DFT results

When the band of the antisymmetric N-C stretch of CH3 bonded to N (mixed with the rock of CH3 bonded to N; skeletal bend at Ru bonded to N and 9 Ru; one mode per cell) at the reacting site before the step NMe2* + H* → HNMe2 (earlier: HNMe2 dissociates at a bond to H) on clean Ru(0001) surface (in-plane cell area of 1.0 nm²) is calculated with r2SCAN+rVV10 (remark: such values missed their lab check in r2SCAN+rVV10), the harmonic normal-mode frequency is 1135 1/cm.
We ran rev-vdW-DF2 on dissociation of adsorbed cyclo[CH(SiI2)CHCHCHCH] into cyclo[CH(SiI)CHCHCHCH]* and I* on Co/Si-terminated CoSi(100) (remark: not checked against measurements; a bond is so stretched that an adsorbate may be little more than its pieces) and found that its reaction energy for separately adsorbed reactants and products is -0.02 eV.